Relaxed structures from a DFT study of these cases:
- bis(cyclopentadienyl)dimethylhafnium adsorbed on a full inhibitor layer of aniline (bound by aniline → C6H6N* + ½ H2; 5.4 per nm²) on bare Cu(111)
- the reaction [C6H6N]* + HfCp2Me2 → Me* + [C6H6N]Hf(C5H5)2Me (HfCp2Me2 = bis(cyclopentadienyl)dimethylhafnium) at a full inhibitor layer of aniline (bound by aniline → C6H6N* + ½ H2; 5.4 per nm²) on bare Cu(111)
- the reaction HfCp2Me2 → HfC11H13* + CH3* (HfCp2Me2 = bis(cyclopentadienyl)dimethylhafnium) at a full inhibitor layer of aniline (bound by aniline → C6H6N* + ½ H2; 5.4 per nm²) on bare Cu(111)
- bis(cyclopentadienyl)dimethylhafnium adsorbed on a full inhibitor layer of aniline (bound by aniline → C6H6N* + ½ H2; 5.4 per nm²), less one molecule per cell, on bare Cu(111)
- the reaction [C6H6N]* + HfCp2Me2 → Me* + [C6H6N]Hf(C5H5)2Me (HfCp2Me2 = bis(cyclopentadienyl)dimethylhafnium) at a full inhibitor layer of aniline (bound by aniline → C6H6N* + ½ H2; 5.4 per nm²), less one molecule per cell, on bare Cu(111)
- the reaction HfCp2Me2 → HfC11H13* + CH3* (HfCp2Me2 = bis(cyclopentadienyl)dimethylhafnium) at a full inhibitor layer of aniline (bound by aniline → C6H6N* + ½ H2; 5.4 per nm²), less one molecule per cell, on bare Cu(111)

They can include metastable forms and reference structures, such as a clean host or a free molecule. Learned potentials proposed many of the starting structures, and made any amorphous part.

A slab (C54Cu108H58HfN7), relaxed in r2SCAN+rVV10 with the first 54 atoms held:
228
Lattice="13.0813 0 0 -6.5407 11.3288 0 0 0 32.5" pbc="T T F"
Cu 2.907 0 6
Cu 7.267 0 6
Cu 11.628 0 6
Cu 0.727 1.259 6
Cu 5.087 1.259 6
Cu 9.448 1.259 6
Cu -1.454 2.518 6
Cu 2.907 2.518 6
Cu 7.267 2.518 6
Cu 0.727 3.776 6
Cu 5.087 3.776 6
Cu 9.448 3.776 6
Cu -1.454 5.035 6
Cu 2.907 5.035 6
Cu 7.267 5.035 6
Cu -3.634 6.294 6
Cu 0.727 6.294 6
Cu 5.087 6.294 6
Cu -1.454 7.553 6
Cu 2.907 7.553 6
Cu 7.267 7.553 6
Cu -3.634 8.811 6
Cu 0.727 8.811 6
Cu 5.087 8.811 6
Cu -5.814 10.07 6
Cu -1.453 10.07 6
Cu 2.907 10.07 6
Cu 1.454 0 8.056
Cu 5.814 0 8.056
Cu 10.174 0 8.056
Cu -0.727 1.259 8.056
Cu 3.634 1.259 8.056
Cu 7.994 1.259 8.056
Cu 1.454 2.518 8.056
Cu 5.814 2.518 8.056
Cu 10.174 2.518 8.056
Cu -0.727 3.776 8.056
Cu 3.634 3.776 8.056
Cu 7.994 3.776 8.056
Cu -2.907 5.035 8.056
Cu 1.454 5.035 8.056
Cu 5.814 5.035 8.056
Cu -0.727 6.294 8.056
Cu 3.634 6.294 8.056
Cu 7.994 6.294 8.056
Cu -2.907 7.553 8.056
Cu 1.454 7.553 8.056
Cu 5.814 7.553 8.056
Cu -5.087 8.811 8.056
Cu -0.727 8.811 8.056
Cu 3.634 8.811 8.056
Cu -2.907 10.07 8.056
Cu 1.454 10.07 8.056
Cu 5.814 10.07 8.056
Cu 6.539 1.206 10.101
Cu 10.894 1.225 10.069
Cu 2.173 1.277 10.112
Cu -0.005 2.483 10.1
Cu 4.352 2.497 10.086
Cu 8.712 2.512 10.063
Cu 2.171 3.774 10.102
Cu 6.491 3.752 10.099
Cu 10.903 3.76 10.068
Cu 4.316 5 10.132
Cu 8.73 5.037 10.091
Cu 0.007 5.057 10.085
Cu -2.213 6.291 10.108
Cu 2.185 6.311 10.134
Cu 6.551 6.281 10.092
Cu 4.355 7.536 10.093
Cu -2.183 8.798 10.078
Cu 2.173 8.794 10.109
Cu 4.387 10.023 10.092
Cu -4.364 10.056 10.114
Cu -6.523 11.314 10.103
Cu -2.224 11.305 10.124
Cu 2.151 11.319 10.073
Cu -4.36 7.56 10.157
Cu 0.03 7.556 10.162
Cu 6.526 8.741 10.178
Cu -0.024 10.048 10.15
Cu 5.106 6.226 12.049
Cu 2.942 10.135 12.011
Cu 5.105 1.213 12.071
Cu 9.454 1.268 12.082
Cu 7.285 2.47 12.063
Cu 11.596 2.486 12.098
Cu 2.951 2.582 12.144
Cu 0.67 3.74 12.056
Cu 9.464 3.734 12.09
Cu 7.261 4.94 12.052
Cu -1.48 5.003 12.065
Cu -1.43 7.512 12.079
Cu 7.225 9.995 12.095
Cu 5.084 11.318 12.092
Cu 2.798 0.091 12.158
Cu 0.67 1.275 12.233
Cu 5.113 3.738 12.242
Cu 2.791 5.095 12.178
Cu -3.604 6.262 12.237
Cu 2.982 7.596 12.176
Cu -3.59 8.826 12.168
Cu -1.495 10.049 12.158
Cu 7.271 0.001 12.255
Cu 0.691 6.315 12.253
Cu 7.296 7.416 12.294
Cu 0.792 8.831 12.255
Cu 5.126 8.76 12.299
N 1.817 0.772 13.825
N 3.97 3.275 13.802
N -2.617 9.628 13.784
H 8.251 4.122 13.874
H -0.583 4.172 13.945
N 1.622 5.753 13.905
N 8.497 6.817 13.898
N 3.956 8.214 13.857
N 0.752 10.165 13.868
H -5.301 9.493 13.986
H -3.062 10.52 14.007
H 9.497 0.391 14.15
H 3.37 4.047 14.097
H 5.332 5.851 14.059
H 2.222 1.627 14.196
H 3.499 9.067 14.179
H -0.174 9.872 14.175
H 6.262 1.892 14.272
H 2.263 6.461 14.254
H -1.537 7.18 14.281
H -4.273 7.719 14.251
C -5.679 10.087 14.824
C 1.155 0.123 14.876
C -0.129 4.353 14.924
C 8.375 4.564 14.871
C 4.366 2.627 14.991
C 1.006 5.169 15.02
C 8.473 5.952 15.004
C 4.993 6.287 15.005
C 4.296 7.5 15.018
C -2.272 9.076 15.026
C 1.485 10.411 15.038
C 5.578 1.943 15.121
C 2.599 11.26 15.074
C -1.714 7.801 15.164
H 8.39 2.644 15.802
H 6.575 8.374 15.802
H -1.642 3.221 15.919
C 6.764 9.438 15.869
C 0.781 0.825 16.03
H 2.623 3.287 16.048
C 8.444 3.714 15.962
C -0.741 3.811 16.045
H 0.976 1.885 16.091
C 3.551 2.735 16.126
H 5.875 4.698 16.133
H -2.916 10.829 16.107
C 5.319 5.625 16.18
C -2.504 9.828 16.193
C 9.758 0.262 16.273
H 10.614 0.928 16.257
C 1.51 5.41 16.312
C 8.608 6.458 16.307
C 3.942 8.023 16.27
H 3.428 8.97 16.312
H 0.218 9.172 16.256
C 1.052 9.86 16.258
H 6.932 0.952 16.441
C 5.968 1.429 16.35
H 2.387 6.035 16.427
C -1.429 7.285 16.419
H -1.041 6.283 16.502
H 8.701 7.53 16.451
C 6.4 10.147 17.006
C 0.146 0.177 17.077
C 8.584 4.231 17.245
C 3.936 2.208 17.348
C -0.222 4.05 17.315
C 0.91 4.853 17.432
C 8.658 5.612 17.404
C 4.955 6.155 17.415
C 4.263 7.362 17.444
C -2.195 9.315 17.442
C 5.156 1.554 17.471
C 1.652 10.214 17.455
C 2.733 11.095 17.479
C -1.662 8.036 17.566
H 5.895 9.639 17.817
H -0.139 0.751 17.952
H 8.631 3.568 18.102
H 3.281 2.315 18.206
H -0.71 3.642 18.193
H 5.218 5.634 18.327
H -2.376 9.931 18.317
H 9.733 0.056 18.417
H 5.474 1.151 18.425
H 1.334 5.06 18.408
H 8.766 6.043 18.393
H 3.956 7.801 18.39
H 1.266 9.795 18.378
H -1.437 7.616 18.54
H -4.685 8.887 18.573
H 2.239 0.177 19.161
H 6.06 8.079 19.592
C -4.839 8.489 19.564
H 5.078 10.517 19.684
H -0.055 1.436 20.128
C 7.007 8.08 20.109
C 2.492 0.126 20.227
H -3.018 11.09 20.291
H -2.803 8.564 20.46
H 2.481 1.152 20.613
C -3.848 8.314 20.558
C 5.429 10.87 20.641
C -0.386 0.733 20.876
C 7.232 7.66 21.444
Hf -5.406 10.114 21.408
C -4.468 7.794 21.714
C 5.226 10.232 21.892
H 6.486 7.285 22.128
H 4.698 9.305 22.051
C -0.127 0.82 22.259
H -3.98 7.565 22.648
H 0.445 1.594 22.748
C 5.836 11.024 22.888
H -3.247 9.979 23.206
C -4.29 10.283 23.345
H -4.29 11.316 23.708
H 5.882 10.797 23.942
H -4.694 9.663 24.154

A slab (C54Cu108H58HfN7), relaxed in r2SCAN+rVV10 with the first 54 atoms held:
228
Lattice="13.0813 0 0 -6.5407 11.3288 0 0 0 32.5" pbc="T T F"
Cu 2.907 0 6
Cu 7.267 0 6
Cu 11.628 0 6
Cu 0.727 1.259 6
Cu 5.087 1.259 6
Cu 9.448 1.259 6
Cu -1.454 2.518 6
Cu 2.907 2.518 6
Cu 7.267 2.518 6
Cu 0.727 3.776 6
Cu 5.087 3.776 6
Cu 9.448 3.776 6
Cu -1.454 5.035 6
Cu 2.907 5.035 6
Cu 7.267 5.035 6
Cu -3.634 6.294 6
Cu 0.727 6.294 6
Cu 5.087 6.294 6
Cu -1.454 7.553 6
Cu 2.907 7.553 6
Cu 7.267 7.553 6
Cu -3.634 8.811 6
Cu 0.727 8.811 6
Cu 5.087 8.811 6
Cu -5.814 10.07 6
Cu -1.453 10.07 6
Cu 2.907 10.07 6
Cu 1.454 0 8.056
Cu 5.814 0 8.056
Cu 10.174 0 8.056
Cu -0.727 1.259 8.056
Cu 3.634 1.259 8.056
Cu 7.994 1.259 8.056
Cu 1.454 2.518 8.056
Cu 5.814 2.518 8.056
Cu 10.174 2.518 8.056
Cu -0.727 3.776 8.056
Cu 3.634 3.776 8.056
Cu 7.994 3.776 8.056
Cu -2.907 5.035 8.056
Cu 1.454 5.035 8.056
Cu 5.814 5.035 8.056
Cu -0.727 6.294 8.056
Cu 3.634 6.294 8.056
Cu 7.994 6.294 8.056
Cu -2.907 7.553 8.056
Cu 1.454 7.553 8.056
Cu 5.814 7.553 8.056
Cu -5.087 8.811 8.056
Cu -0.727 8.811 8.056
Cu 3.634 8.811 8.056
Cu -2.907 10.07 8.056
Cu 1.454 10.07 8.056
Cu 5.814 10.07 8.056
Cu 6.546 1.212 10.104
Cu 10.906 1.249 10.1
Cu 2.148 1.285 10.116
Cu -0.039 2.495 10.101
Cu 4.339 2.496 10.102
Cu 8.715 2.52 10.059
Cu 10.914 3.733 10.097
Cu 2.179 3.755 10.11
Cu 6.48 3.751 10.106
Cu 0.004 5.041 10.081
Cu 4.319 4.996 10.121
Cu 8.728 5.042 10.091
Cu -2.217 6.29 10.098
Cu 2.185 6.301 10.125
Cu 6.555 6.282 10.094
Cu 4.359 7.538 10.084
Cu -2.185 8.799 10.089
Cu 2.183 8.79 10.095
Cu -4.368 10.034 10.075
Cu 4.401 10.06 10.128
Cu -2.182 11.299 10.07
Cu 2.16 11.323 10.065
Cu 6.537 11.309 10.089
Cu 0.031 7.544 10.152
Cu -4.357 7.559 10.171
Cu 6.521 8.743 10.172
Cu -0.01 10.047 10.152
Cu 2.854 0.028 12.004
Cu 9.419 1.289 12.043
Cu 0.69 3.722 12.029
Cu -1.486 5.028 12.025
Cu 5.103 6.206 12.045
Cu 2.924 10.133 12.005
Cu 5.1 1.201 12.055
Cu 7.27 2.486 12.077
Cu 9.453 3.749 12.059
Cu 7.246 4.944 12.059
Cu 2.818 5.046 12.148
Cu -1.425 7.519 12.072
Cu 7.276 9.996 12.078
Cu 11.596 0.025 12.167
Cu 0.718 1.227 12.153
Cu 0.711 6.295 12.244
Cu 2.974 7.553 12.154
Cu -3.591 8.85 12.207
Cu 0.796 8.815 12.216
Cu -1.48 10.048 12.163
Cu 7.27 0.003 12.259
Cu 2.901 2.452 12.272
Cu 5.06 3.717 12.265
Cu -3.618 6.276 12.254
Cu 7.286 7.447 12.297
Cu 5.121 8.752 12.264
N 12.381 1.03 13.666
H -0.825 2.031 13.798
H -0.774 4.294 13.76
N 3.918 8.196 13.831
N -2.635 9.703 13.828
N 3.923 3.246 13.87
N 1.519 5.693 13.948
N 8.493 6.904 13.924
N 0.851 10.221 13.9
H 8.274 4.215 13.986
H -3.037 10.617 14.041
H 3.265 3.984 14.126
H 5.56 6.015 14.071
H 3.36 8.991 14.137
H 9.541 0.531 14.197
H -4.339 7.84 14.238
H -0.033 9.809 14.194
H 6.156 1.75 14.283
H 2.21 6.327 14.341
H -1.749 7.19 14.332
H 5.4 9.912 14.482
C -0.087 0.438 14.747
C -0.375 4.383 14.781
C 8.378 4.688 14.966
C 0.814 5.107 14.986
C 5.087 6.358 14.996
C 4.261 7.489 14.993
C -2.193 9.183 15.047
C 6.175 10.411 15.049
C 9.177 0.073 15.117
C 4.39 2.709 15.075
C 8.471 6.084 15.05
C 1.549 10.513 15.067
C 5.572 1.965 15.179
C -1.76 7.859 15.195
H 1.121 2.137 15.324
C 0.869 1.106 15.541
H 11.029 3.356 15.611
C -1.106 3.841 15.825
H 8.369 2.807 15.967
C 8.43 3.881 16.09
H 6.009 4.805 16.135
C 6.829 9.737 16.055
H -2.421 11.052 16.075
H 2.788 3.569 16.215
C 5.364 5.673 16.169
C 3.757 7.915 16.231
C -2.182 10.002 16.19
C 9.762 0.424 16.328
H 10.588 1.131 16.325
C 3.699 2.987 16.266
C 1.242 5.233 16.325
C 8.601 6.63 16.342
H 6.573 8.701 16.251
H 3.128 8.792 16.261
H 0.358 9.188 16.265
C 1.136 9.937 16.286
C 6.05 1.563 16.418
C -1.435 7.357 16.445
H -4.363 7.704 16.442
C 1.589 0.408 16.509
H 6.981 1.019 16.471
H 2.147 5.794 16.532
H -1.169 6.316 16.535
C -5.252 10.382 16.813
H 2.449 0.899 16.951
C -0.659 3.969 17.136
C 8.561 4.438 17.358
C 0.528 4.664 17.369
C 4.831 6.091 17.384
C 4.023 7.22 17.401
C -1.845 9.499 17.436
H -4.584 9.809 17.443
C 4.18 2.583 17.5
C 8.645 5.823 17.467
C 1.696 10.317 17.492
C 2.738 11.244 17.53
C 5.368 1.864 17.592
C -1.49 8.16 17.581
H -1.255 3.589 17.955
Cu 0.287 0.329 18.123
H 8.596 3.804 18.237
H 4.974 9.794 18.201
H 5.048 5.539 18.291
H 3.582 7.567 18.329
H -1.823 10.172 18.287
H 3.627 2.857 18.395
H 0.892 4.797 18.383
H 8.772 6.284 18.442
H 1.318 9.873 18.408
H 9.704 0.232 18.474
H 5.768 1.557 18.552
H -1.23 7.751 18.551
H 7.075 8.216 18.736
H 11.536 1.525 18.915
H 2.833 0.392 18.993
C 5.27 9.439 19.177
C -0.638 1.325 19.495
C 6.372 8.6 19.461
H -0.096 2.268 19.61
H -3.696 9.143 19.723
C 2.609 0.01 19.977
C 4.569 9.663 20.383
C -3.908 9.982 20.368
H 12.03 1.096 20.501
H 3.687 10.275 20.5
Hf 6.812 10.71 20.686
C 6.335 8.286 20.843
C 2.307 0.793 21.119
H 2.202 1.867 21.14
H 7.028 7.642 21.362
C 5.222 8.943 21.413
C -4.182 9.928 21.761
C -4.365 11.25 22.222
H 4.928 8.915 22.45
H -4.212 9.036 22.367
H 11.324 0.268 22.547
C 12.416 0.215 22.596
H -0.296 1.223 22.816
H 1.951 0.213 23.235
H 6.118 10.925 23.466

A slab (C54Cu108H58HfN7), relaxed in r2SCAN+rVV10 with the first 54 atoms held:
228
Lattice="13.0813 0 0 -6.5407 11.3288 0 0 0 32.5" pbc="T T F"
Cu 2.907 0 6
Cu 7.267 0 6
Cu 11.628 0 6
Cu 0.727 1.259 6
Cu 5.087 1.259 6
Cu 9.448 1.259 6
Cu -1.454 2.518 6
Cu 2.907 2.518 6
Cu 7.267 2.518 6
Cu 0.727 3.776 6
Cu 5.087 3.776 6
Cu 9.448 3.776 6
Cu -1.454 5.035 6
Cu 2.907 5.035 6
Cu 7.267 5.035 6
Cu -3.634 6.294 6
Cu 0.727 6.294 6
Cu 5.087 6.294 6
Cu -1.454 7.553 6
Cu 2.907 7.553 6
Cu 7.267 7.553 6
Cu -3.634 8.811 6
Cu 0.727 8.811 6
Cu 5.087 8.811 6
Cu -5.814 10.07 6
Cu -1.453 10.07 6
Cu 2.907 10.07 6
Cu 1.454 0 8.056
Cu 5.814 0 8.056
Cu 10.174 0 8.056
Cu -0.727 1.259 8.056
Cu 3.634 1.259 8.056
Cu 7.994 1.259 8.056
Cu 1.454 2.518 8.056
Cu 5.814 2.518 8.056
Cu 10.174 2.518 8.056
Cu -0.727 3.776 8.056
Cu 3.634 3.776 8.056
Cu 7.994 3.776 8.056
Cu -2.907 5.035 8.056
Cu 1.454 5.035 8.056
Cu 5.814 5.035 8.056
Cu -0.727 6.294 8.056
Cu 3.634 6.294 8.056
Cu 7.994 6.294 8.056
Cu -2.907 7.553 8.056
Cu 1.454 7.553 8.056
Cu 5.814 7.553 8.056
Cu -5.087 8.811 8.056
Cu -0.727 8.811 8.056
Cu 3.634 8.811 8.056
Cu -2.907 10.07 8.056
Cu 1.454 10.07 8.056
Cu 5.814 10.07 8.056
Cu -2.185 6.282 10.05
Cu 6.553 1.228 10.111
Cu 10.887 1.227 10.066
Cu 2.183 1.28 10.129
Cu -0.005 2.471 10.102
Cu 4.37 2.51 10.087
Cu 8.707 2.508 10.069
Cu 2.188 3.77 10.11
Cu 10.893 3.754 10.066
Cu 0.005 5.041 10.089
Cu 8.683 5.018 10.081
Cu 2.17 6.276 10.074
Cu 6.536 6.289 10.144
Cu 4.378 7.535 10.068
Cu 8.698 7.561 10.146
Cu -2.188 8.79 10.083
Cu 2.15 8.838 10.078
Cu 6.545 8.771 10.109
Cu -4.353 10.046 10.116
Cu 4.383 10.018 10.115
Cu -0.043 10.068 10.148
Cu -6.523 11.322 10.085
Cu -2.218 11.307 10.129
Cu 2.158 11.315 10.106
Cu 6.505 3.792 10.171
Cu 4.336 5.023 10.176
Cu 0.032 7.552 10.155
Cu 0.676 3.718 12.047
Cu -3.577 6.219 12.017
Cu 2.877 7.616 11.973
Cu 7.243 10.033 12.042
Cu 5.114 1.21 12.062
Cu 9.448 1.267 12.088
Cu 7.297 2.499 12.107
Cu 11.589 2.477 12.101
Cu 9.448 3.734 12.107
Cu -1.47 4.974 12.071
Cu 4.983 6.279 12.14
Cu -1.455 7.47 12.064
Cu 2.974 10.076 12.103
Cu 5.092 11.319 12.077
Cu 2.825 0.065 12.172
Cu 2.98 2.584 12.159
Cu 7.293 5.043 12.217
Cu 2.769 5.101 12.191
Cu -3.617 8.755 12.19
Cu 0.714 8.82 12.229
Cu 5.145 8.779 12.216
Cu -1.535 10.02 12.172
Cu 0.671 1.25 12.258
Cu 5.122 3.768 12.274
Cu 0.678 6.296 12.261
Cu 0.743 11.315 12.263
H 7.772 7.358 13.314
N 1.817 0.708 13.828
N 5.175 7.52 13.757
N -2.638 9.484 13.811
N 0.641 10.092 13.844
N 3.989 3.259 13.854
N 1.761 5.81 13.9
H 3.118 11.086 13.938
H 6.036 1.499 14.031
H -0.039 3.78 13.98
C 7.4 6.565 13.964
H 7.507 9.456 14.022
H -1.711 6.948 14.123
H -3.073 10.363 14.087
H 2.242 1.575 14.153
H 3.407 4.034 14.169
H 2.268 6.63 14.224
H -0.286 9.975 14.248
H 4.346 7.648 14.331
H 9.352 5.744 14.365
C 6.045 6.637 14.378
C 8.294 5.694 14.607
C 2.903 10.337 14.71
C 1.594 9.848 14.834
C 1.368 0.03 14.973
C 5.514 1.691 14.973
C 4.455 2.604 15.004
C 0.326 4.117 14.956
C 1.24 5.175 15.035
C -2.332 8.82 15.011
C -5.59 10.025 14.958
C -1.869 7.501 15.055
C 5.637 5.783 15.423
H 4.891 10.416 15.495
C 7.857 4.828 15.6
C 3.889 10.028 15.636
H 4.602 5.81 15.752
H -0.904 2.7 15.98
C 6.526 4.896 16.007
C 1.281 9.113 15.99
H 6.819 0.396 16.069
C 5.986 1.087 16.13
C -0.193 3.511 16.09
H 8.552 4.14 16.065
H 6.842 8.331 16.096
H 0.271 8.746 16.132
C 7.132 9.374 16.129
C 1.386 0.691 16.21
H 1.704 1.722 16.244
C -2.508 9.487 16.236
H -2.851 10.516 16.235
C 3.884 2.885 16.256
H 3.066 3.594 16.315
C 1.625 5.586 16.323
H -1.312 5.824 16.257
C -1.643 6.854 16.261
H 2.333 6.4 16.421
H 6.165 4.229 16.781
C 3.58 9.256 16.75
H 9.462 1.615 16.925
C 2.261 8.841 16.933
C 7.159 10.042 17.347
C 1.021 0.044 17.376
C 5.408 1.375 17.363
C 4.353 2.281 17.413
C 0.19 3.937 17.36
C -2.271 8.843 17.44
C 1.106 4.98 17.459
C -1.845 7.519 17.465
H 4.344 9.02 17.482
H 11.308 0.188 17.757
H 1.988 8.28 17.82
C 9.907 1.811 17.895
H 8.037 7.201 17.955
H -0.225 3.464 18.242
H 1.055 0.592 18.311
H 5.774 0.9 18.264
H 8.656 3.519 18.29
H 6.895 9.517 18.255
C 10.939 1.004 18.36
H 3.889 2.525 18.363
H 1.426 5.332 18.434
H -1.679 7.005 18.406
H -2.439 9.384 18.365
C 9.448 2.875 18.661
H 6.658 6.96 19.039
C 7.747 7.09 19.006
H 6.553 4.22 19.062
H 7.984 8.038 19.505
C 11.499 1.266 19.605
Cu 8.697 5.67 19.793
C 10.006 3.141 19.915
H 12.301 0.64 19.98
H 7.378 1.847 20.032
C 6.298 3.794 20.02
C 11.037 2.321 20.38
C 6.717 2.542 20.527
N 9.539 4.222 20.703
H 5.022 5.384 20.905
C 5.486 4.414 20.996
H 10.303 4.531 21.299
H 11.466 2.511 21.358
C 6.136 2.373 21.806
H -3.807 7.109 21.927
Hf 7.76 4.276 22.005
C 5.378 3.526 22.099
H 6.614 7.203 22.051
H 6.267 1.519 22.45
H 8.892 1.728 22.443
C 8.662 6.564 22.631
C 7.249 6.618 22.698
H 4.81 3.697 23
C 8.721 2.563 23.132
H 9.697 2.86 23.534
C 9.115 5.675 23.627
H -2.94 5.401 23.823
C 6.837 5.789 23.77
H 8.14 2.172 23.974
H 5.819 5.634 24.092
C 7.984 5.194 24.334
H 8.003 4.493 25.154

A slab (C37Cu108H39N6), relaxed in r2SCAN+rVV10 with the first 54 atoms held:
190
Lattice="13.0813 0 0 -6.5407 11.3288 0 0 0 32.5" pbc="T T F"
Cu 2.907 0 6
Cu 7.267 0 6
Cu 11.628 0 6
Cu 0.727 1.259 6
Cu 5.087 1.259 6
Cu 9.448 1.259 6
Cu -1.454 2.518 6
Cu 2.907 2.518 6
Cu 7.267 2.518 6
Cu 0.727 3.776 6
Cu 5.087 3.776 6
Cu 9.448 3.776 6
Cu -1.454 5.035 6
Cu 2.907 5.035 6
Cu 7.267 5.035 6
Cu -3.634 6.294 6
Cu 0.727 6.294 6
Cu 5.087 6.294 6
Cu -1.454 7.553 6
Cu 2.907 7.553 6
Cu 7.267 7.553 6
Cu -3.634 8.811 6
Cu 0.727 8.811 6
Cu 5.087 8.811 6
Cu -5.814 10.07 6
Cu -1.453 10.07 6
Cu 2.907 10.07 6
Cu 1.454 0 8.056
Cu 5.814 0 8.056
Cu 10.174 0 8.056
Cu -0.727 1.259 8.056
Cu 3.634 1.259 8.056
Cu 7.994 1.259 8.056
Cu 1.454 2.518 8.056
Cu 5.814 2.518 8.056
Cu 10.174 2.518 8.056
Cu -0.727 3.776 8.056
Cu 3.634 3.776 8.056
Cu 7.994 3.776 8.056
Cu -2.907 5.035 8.056
Cu 1.454 5.035 8.056
Cu 5.814 5.035 8.056
Cu -0.727 6.294 8.056
Cu 3.634 6.294 8.056
Cu 7.994 6.294 8.056
Cu -2.907 7.553 8.056
Cu 1.454 7.553 8.056
Cu 5.814 7.553 8.056
Cu -5.087 8.811 8.056
Cu -0.727 8.811 8.056
Cu 3.634 8.811 8.056
Cu -2.907 10.07 8.056
Cu 1.454 10.07 8.056
Cu 5.814 10.07 8.056
Cu -2.184 6.281 10.049
Cu 6.549 1.228 10.111
Cu 10.887 1.228 10.066
Cu 2.18 1.277 10.133
Cu -0.005 2.47 10.104
Cu 4.367 2.509 10.089
Cu 8.706 2.509 10.068
Cu 2.187 3.768 10.109
Cu 10.893 3.755 10.067
Cu 0.004 5.04 10.09
Cu 8.682 5.018 10.082
Cu 2.169 6.276 10.072
Cu 6.536 6.288 10.143
Cu 4.38 7.533 10.066
Cu 8.697 7.56 10.146
Cu -2.19 8.79 10.083
Cu 2.15 8.838 10.075
Cu 6.545 8.77 10.109
Cu -4.355 10.044 10.118
Cu 4.382 10.019 10.113
Cu -6.525 11.321 10.089
Cu -2.222 11.306 10.134
Cu 2.155 11.317 10.1
Cu 6.503 3.792 10.169
Cu 4.337 5.023 10.176
Cu 0.032 7.553 10.154
Cu -0.046 10.066 10.15
Cu 0.673 3.717 12.049
Cu -3.574 6.22 12.016
Cu 2.881 7.617 11.968
Cu 7.24 10.03 12.044
Cu 5.108 1.207 12.066
Cu 9.447 1.269 12.081
Cu 7.294 2.502 12.105
Cu 11.589 2.48 12.104
Cu 9.448 3.737 12.106
Cu -1.468 4.976 12.076
Cu 4.985 6.28 12.144
Cu -1.45 7.473 12.061
Cu 2.967 10.081 12.094
Cu 5.085 11.319 12.08
Cu 2.815 0.061 12.182
Cu 2.969 2.573 12.162
Cu 7.286 5.041 12.219
Cu 2.772 5.097 12.183
Cu -3.62 8.747 12.191
Cu 0.724 8.822 12.232
Cu 5.134 8.789 12.209
Cu -1.54 10.017 12.178
Cu 0.664 1.246 12.27
Cu 5.114 3.762 12.273
Cu 0.68 6.296 12.259
Cu 0.737 11.322 12.256
H 7.739 7.32 13.313
N 3.974 3.24 13.845
N 5.145 7.55 13.755
N -2.661 9.471 13.827
N 0.695 10.105 13.836
N 1.79 0.678 13.852
N 1.791 5.83 13.886
H 9.606 0.014 14.005
H 6.031 1.492 14.046
H 0.037 3.765 14.031
C 7.344 6.532 13.955
H 7.491 9.423 14.008
H -1.794 6.927 14.124
H -3.089 10.356 14.097
H 2.212 1.543 14.186
H 3.397 4.019 14.16
H 2.3 6.658 14.19
H 4.318 7.695 14.329
H -0.224 9.959 14.251
H 9.275 5.668 14.374
C 5.99 6.639 14.371
C 8.216 5.647 14.615
C 1.663 9.933 14.835
C 2.907 10.576 14.769
C 5.496 1.679 14.982
C 4.426 2.579 14.998
C 0.399 4.136 14.995
C 1.293 5.214 15.039
C -2.33 8.826 15.018
C -5.608 9.975 14.954
C -5.202 11.313 14.988
C -1.87 7.496 15.055
C 5.561 5.802 15.419
C 7.759 4.808 15.62
H 4.842 10.88 15.644
C 3.887 10.373 15.734
H 4.529 5.863 15.752
C 6.429 4.91 16.025
H 0.449 8.622 16.036
C 1.407 9.124 15.954
H 6.817 0.42 16.098
C 5.966 1.089 16.146
H -0.791 2.725 16.066
H 8.436 4.126 16.116
H 6.873 8.247 16.065
C 7.135 9.296 16.114
C 1.337 0.625 16.237
C 3.83 2.848 16.241
C -0.093 3.551 16.151
H -1.199 5.848 16.23
C -1.542 6.873 16.241
C -2.456 9.503 16.24
H -2.818 10.525 16.249
H 1.639 1.66 16.289
H 3.003 3.547 16.288
C 1.682 5.667 16.312
H 2.372 6.5 16.382
H 6.069 4.289 16.834
C 3.627 9.556 16.827
C 2.371 8.961 16.938
C 7.163 9.938 17.347
C 5.371 1.375 17.372
C 4.296 2.256 17.405
C 0.3 4.013 17.404
C -2.11 8.891 17.449
C -5.56 11.28 17.394
C 1.195 5.078 17.469
C -1.629 7.562 17.467
H 4.38 9.411 17.59
H 2.14 8.348 17.803
Cu -3.631 7.431 17.896
H 6.965 6.921 17.998
H 6.929 9.388 18.249
H 1.004 0.48 18.341
H 5.747 0.923 18.282
H 3.814 2.496 18.347
H -0.087 3.556 18.306
H 1.522 5.456 18.432
H -1.21 7.124 18.367
H -2.113 9.488 18.355
C 7.839 6.726 18.629
H 7.905 5.64 18.756
H 7.642 7.156 19.618
